compound	space group	theory	result
Ca₄BiAsBr₂	P2/m	r2SCAN + SOC	valence spin splitting 0.00 meV; valence spin splitting coefficient α 0.00 eV Å; conduction spin splitting 0.00 meV; conduction spin splitting coefficient α 0.00 eV Å
CaMg5P4	P-3m1	r2SCAN + SOC	valence spin splitting 0.00 meV; valence spin splitting coefficient α 0.00 eV Å; conduction spin splitting 0.00 meV; conduction spin splitting coefficient α 0.00 eV Å
KCaBr₃	Pnma	r2SCAN + SOC	valence spin splitting 0.00 meV; valence spin splitting coefficient α 0.00 eV Å; conduction spin splitting 0.00 meV; conduction spin splitting coefficient α 0.00 eV Å
CsRbTl₂Br₄	P2/m	r2SCAN + SOC	valence spin splitting 0.00 meV; valence spin splitting coefficient α 0.00 eV Å; conduction spin splitting 0.00 meV; conduction spin splitting coefficient α 0.00 eV Å
NaInSnF6	P42nm	r2SCAN + SOC	valence spin splitting 1 meV; conduction spin splitting 14 meV
RbK₂OBr	P4/mmm	r2SCAN + SOC	valence spin splitting 0.00 meV; valence spin splitting coefficient α 0.00 eV Å; conduction spin splitting 0.00 meV; conduction spin splitting coefficient α 0.00 eV Å
K2SnSb2Se6	P-3	r2SCAN + SOC	valence spin splitting 0.00 meV; valence spin splitting coefficient α 0.00 eV Å; conduction spin splitting 0.00 meV; conduction spin splitting coefficient α 0.00 eV Å
Li3Cd2AuO6	C2/m	r2SCAN + SOC	valence spin splitting 0.00 meV; valence spin splitting coefficient α 0.00 eV Å; conduction spin splitting 0.00 meV; conduction spin splitting coefficient α 0.00 eV Å
CsPbBiCl6	P312	r2SCAN + SOC	valence spin splitting 4 meV; conduction spin splitting 18 meV; conduction spin splitting coefficient α 0.21 eV Å
La₃TaO₇	Cmmm	r2SCAN + SOC	valence spin splitting 0.00 meV; valence spin splitting coefficient α 0.00 eV Å; conduction spin splitting 0.00 meV; conduction spin splitting coefficient α 0.00 eV Å
MgZn2WN4	I-42m	r2SCAN + SOC	valence spin splitting 0.00 meV; conduction spin splitting 0.00 meV
C16H34N6O4S2	P-1	r2SCAN + SOC	valence spin splitting 0.00 meV; valence spin splitting coefficient α 0.00 eV Å; conduction spin splitting 0.00 meV; conduction spin splitting coefficient α 0.00 eV Å
PtF₄	Fdd2	r2SCAN + SOC	valence spin splitting 160 meV; conduction spin splitting 16 meV
Li₃TaO₄	I4/mmm	r2SCAN + SOC	valence spin splitting 0.00 meV; valence spin splitting coefficient α 0.00 eV Å; conduction spin splitting 0.00 meV; conduction spin splitting coefficient α 0.00 eV Å
BaBiSe₂F	P4/nmm	r2SCAN + SOC	valence spin splitting 0.00 meV; valence spin splitting coefficient α 0.00 eV Å; conduction spin splitting 0.00 meV; conduction spin splitting coefficient α 0.00 eV Å
LiLaBe₂H₈	P3̄	r2SCAN + SOC	valence spin splitting 0.00 meV; valence spin splitting coefficient α 0.00 eV Å; conduction spin splitting 0.00 meV; conduction spin splitting coefficient α 0.00 eV Å
CsRbCdF₄	I4mm	r2SCAN + SOC	valence spin splitting 0.00 meV; conduction spin splitting 0.00 meV
LuAgS₂	I4₁/amd	r2SCAN + SOC	valence spin splitting 0.00 meV; valence spin splitting coefficient α 0.00 eV Å; conduction spin splitting 0.00 meV; conduction spin splitting coefficient α 0.00 eV Å
KLiYCl₅	C2/c	r2SCAN + SOC	valence spin splitting 0.00 meV; valence spin splitting coefficient α 0.00 eV Å; conduction spin splitting 0.00 meV; conduction spin splitting coefficient α 0.00 eV Å
BeSe	P63/mmc	r2SCAN + SOC	valence spin splitting 0.00 meV; valence spin splitting coefficient α 0.00 eV Å; conduction spin splitting 0.00 meV; conduction spin splitting coefficient α 0.00 eV Å
ZnTiAs₂O₆	Cm	r2SCAN + SOC	valence spin splitting 3 meV; conduction spin splitting 1 meV
BiHfSbO₆	P3̄1c	r2SCAN + SOC	valence spin splitting 0.00 meV; valence spin splitting coefficient α 0.00 eV Å; conduction spin splitting 0.00 meV; conduction spin splitting coefficient α 0.00 eV Å
FrH	Pm3̄m	r2SCAN + SOC	valence spin splitting 0.00 meV; valence spin splitting coefficient α 0.00 eV Å; conduction spin splitting 0.00 meV; conduction spin splitting coefficient α 0.00 eV Å
C₂H₃ClOS	Pnma	r2SCAN + SOC	valence spin splitting 0.00 meV; valence spin splitting coefficient α 0.00 eV Å; conduction spin splitting 0.00 meV; conduction spin splitting coefficient α 0.00 eV Å
InSbO3	R-3	r2SCAN + SOC	valence spin splitting 0.00 meV; valence spin splitting coefficient α 0.00 eV Å; conduction spin splitting 0.00 meV; conduction spin splitting coefficient α 0.00 eV Å
Ca5Ga2P6	Pbam	r2SCAN + SOC	valence spin splitting 0.00 meV; valence spin splitting coefficient α 0.00 eV Å; conduction spin splitting 0.00 meV; conduction spin splitting coefficient α 0.00 eV Å
C₁₀H₁₈Cl₂O₂	P2₁	r2SCAN + SOC	valence spin splitting 0.00 meV; conduction spin splitting 0.00 meV
SrAl₂Si₂O₈	P3̄c1	r2SCAN + SOC	valence spin splitting 0.00 meV; valence spin splitting coefficient α 0.00 eV Å; conduction spin splitting 0.00 meV; conduction spin splitting coefficient α 0.00 eV Å
CaHfO₃	R3̄c	r2SCAN + SOC	valence spin splitting 0.00 meV; valence spin splitting coefficient α 0.00 eV Å; conduction split off energy 0.23 eV; conduction spin splitting 0.00 meV; conduction spin splitting coefficient α 0.00 eV Å
RbK₂LuV₂O₈	P3̄m1	r2SCAN + SOC	valence spin splitting 0.00 meV; valence spin splitting coefficient α 0.00 eV Å; conduction spin splitting 0.00 meV; conduction spin splitting coefficient α 0.00 eV Å
TlLaI	R3̄m	r2SCAN + SOC	valence spin splitting 0.00 meV; valence spin splitting coefficient α 0.00 eV Å; conduction spin splitting 0.00 meV; conduction spin splitting coefficient α 0.00 eV Å
C₁₀H₄Cl₈N₂Zn	P4₂nm	r2SCAN + SOC	valence spin splitting 0.00 meV; conduction spin splitting 0.00 meV